Q: What does r²SCAN+rVV10 give for a top Pd atom (originally bonded to 4 Cl) carrying 2 I (the surface has 2 Cl fewer) on alpha-PdCl2(110) (1.55 nm^2 surface supercell)?
A: The Bader net atomic charge (NAC) of Pd is 0.40 e, the summed ligand Bader charge is 0.06 e, the outward displacement Δz of the palladium atom is 0.24 Å, the shortest surface bond of the Pd atom is 2.34 Å and the residual coordination number of the Pd atom to the surface is 2.

Q: What does r²SCAN+rVV10 give for interstitial Pd in antimonselite (Sb2Se3)?
A: The Q_Bader(Pd), q = +4 is 0.22 e, the Q_Bader(Pd), q = +2 is 0.10 e, the Q_Bader(Pd), q = 0 is -0.12 e and the Q_Bader(Pd), q = -2 is -0.28 e.

Q: What does DFT-r2SCAN give for a Pd dopant on a Nb site in ferroelectric LiNbO3 in R3c?
A: The Q_Bader(Pd), q = +2 is 1.71 e, the Q_Bader(Pd), q = +1 is 1.68 e, the Q_Bader(Pd), q = -1 is 1.58 e, the Q_Bader(Pd), q = -2 is 1.38 e, the Q_Bader(Pd), q = -3 is 1.17 e and the Q_Bader(Pd), q = -4 is 0.91 e.

Task: estimate the DFT-r2SCAN result for interstitial Pd in zinc-blende AlP in F-43m (remark: this charge state isn't settled).
Answer: Q_Bader(Pd), q = +2 -0.26 e and Q_Bader(Pd), q = +1 -0.40 e

Q: What does DFT-r2SCAN give for a Pd dopant on an Al site in luzonite AlAs4Ga3 in P-43m (chemically ordered alloy)?
A: The Q_Bader(Pd), q = +2 is -0.06 e and the Q_Bader(Pd), q = -2 is -0.20 e.

Task: estimate the DFT-r2SCAN result for a Pd dopant on a Zn site in SeZn (remark: this charge state isn't settled).
Answer: Q_Bader(Pd), q = +1 0.36 e